Simulation summary

## β-Si3N4(0001) slab terminated by 6.0 NH2 and 6.0 NH per square nanometer of surface, C atom (in a molecule with no bond to the surface; bonded to 3 H and C; one of 4 alike) of intact adsorbed SiH2(NEt2)2, coverage 0.67 per nm²
PBEsol ΔSCF on r2SCAN+rVV10 geometries results
remark: its lab check passed, but had no case like this
core-level C 1s binding energy (from the vacuum level of the adsorbate-free surface, calibrated to one measured line): 289.24 eV

## a-InGaZnO (In:Ga:Zn = 2:1:3), O atom (bonded to 1 In, 1 Ga and 1 Zn; 2.98 Å from the defect) (the higher in coupling of 2 such) at an O vacancy (charge 0; the missing O was bonded to 3 In and 1 Zn; nearest metals Zn at 1.9 Å, In at 1.9 Å, In at 2.1 Å, In at 2.3 Å and Ga at 3.3 Å)
HSE06 on r2SCAN geometries results
remark: such values missed their lab check; a learned potential made the glass
quadrupole coupling C_Q of ¹⁷O: 5.25 MHz

## ordered Mg0.25Zn0.75Se (P-43m), point defect Ru_Mg, an ordered alloy, in the growth that favours it most, with chemical potentials relative to the elements of 0 eV for Ru and -2.16 eV for Mg
r2SCAN with HSE06 band edges results
remark: an unsure finite-size correction; not checked against measurements
formation energy with Fermi level at valence band top (charge +3): 0.90 eV

## a single Pd adatom on Ru(0001), with a full layer of H in fcc hollows
transition-state theory on r2SCAN+rVV10 results
remark: this method missed its lab check on barriers
rate per path of hopping in the easiest direction (25 °C): 2.8e+06 s⁻¹
rate per path of hopping in the easiest direction (100 °C): 4e+07 s⁻¹
rate per path of hopping in the easiest direction (250 °C): 8.3e+08 s⁻¹
rate per path of hopping in the easiest direction (400 °C): 4.4e+09 s⁻¹

## gas-phase reaction RuO(NH2)F3 + NH3 → RuO(NH2)2F2 + HF
r2SCAN-D4//ωB97X-D3(BJ) results
remark: the same calculation in ωB97M-V missed its lab check on transition metals' reaction enthalpies
reaction enthalpy at 298 K: -26.2 kJ/mol

## diffusion of the pair of substitutional Cl and a vacancy on Ni sites along the coincidence interface of NiAl(110) with O-terminated α-quartz SiO2(0001), matched at 15:8 surface cells, rotated by 30°, SiO2 strained by 2.9% and 0.8%
PBEsol results
remark: the same calculation in r2SCAN missed its lab check; an idealized interface; a lower path may exist
migration barrier (along [001]): 2.84 eV
migration barrier in the easiest direction minus the bulk's: 0.05 eV
migration barrier in the easiest direction minus the bulk's, plus the segregation energy: -5.21 eV

## indium gallium oxide (amorphous, 2 In per 1 Ga), O atom (bonded to 2 In and 1 Ga at 1.90 to 2.11 Å), defect-free, quenched sample 6
HSE06 on r2SCAN geometries results
remark: such values missed their lab check; a learned potential made the glass
quadrupole coupling C_Q of ¹⁷O: 4.18 MHz

## amorphous Na2Si2O5, reaction Na-O + NH3 → Na-NH2 + H-O of one molecule with one Na-O bond, at one 2.33 Å bond picked as typical, with the attacked Na bonded to 5 O, and the leaving O to 1 Si and 3 Na at angles of 94°, 101° and 113° to the bond
transition-state theory on r2SCAN+rVV10 results
remark: not checked against measurements; a learned potential made the glass; other bonds change too; may be several orders of magnitude too high; the search is unsure in glasses with a metal; the attacked bond doesn't fully break; no tunnelling or back reaction
log10 of the rate constant in s⁻¹ (once the molecule is beside the bond, 25 °C): -21.8
log10 of the rate per bond in s⁻¹ (in equilibrium with the gas at 1 bar, 25 °C): -26.1

## a-InGaZnO (In:Ga:Zn = 5:1:6), O atom (bonded to 2 In and 2 Zn; to 1 In and 3 Zn without the defect; 2.60 Å from the defect) at interstitial H (charge -1; as H on metal; nearest metals Zn at 1.7 Å, Zn at 1.9 Å, In at 2.3 Å, Zn at 2.5 Å and Zn at 3.1 Å)
r2SCAN results
remark: not checked against measurements; a learned potential made the glass; usually not the lowest form at this charge; includes a lasting rearrangement of the glass; without the cell's charged background, about 0.2 eV higher per unit of positive charge; with the core hole its sign may differ
initial-state O 1s binding-energy shift (relative to its element's mean in the defect-free film): -0.08 eV
initial-state O 1s binding-energy shift (relative to the same atom without the defect): 0.18 eV

## amorphous In-Ga-Zn oxide (In:Ga:Zn = 1:4:1), O atom (bonded to 2 Ga and 1 Zn; 3.09 Å from the defect) at an O vacancy holding two H (charge 0; as two H on metals; the missing O was bonded to 1 In, 1 Ga and 2 Zn; nearest metals Zn at 1.9 Å, Zn at 2.0 Å, In at 2.2 Å, Ga at 2.3 Å and Ga at 3.6 Å)
HSE06 on r2SCAN geometries results
remark: such values missed their lab check; a learned potential made the glass; includes a lasting rearrangement of the glass
quadrupole coupling C_Q of ¹⁷O: 3.92 MHz

## indium zinc oxide (amorphous, 1 In per 1 Zn), O atom (bonded to 3 In and 1 Zn; 3.14 Å from the defect) at an O vacancy holding two H (charge +2; as one H on metal and a hydroxyl; the missing O was bonded to 2 In and 2 Zn; nearest metals Zn at 1.9 Å, In at 2.1 Å, Zn at 2.6 Å, In at 3.0 Å and In at 3.6 Å)
HSE06 on r2SCAN geometries results
remark: such values missed their lab check; a learned potential made the glass
quadrupole coupling C_Q of ¹⁷O: -1.58 MHz

## wurtzite ZnO (P6_3mc), point defect Ir_Zn, charge 0, spin 3/2, about C3v symmetry, nucleus: Ir with 4 O at 2.13 to 2.15 Å, part of the defect and with the most spin
DD-PBE0 on HSE06 geometries results
net spin on the atom (in its Voronoi cell): 2.277 electrons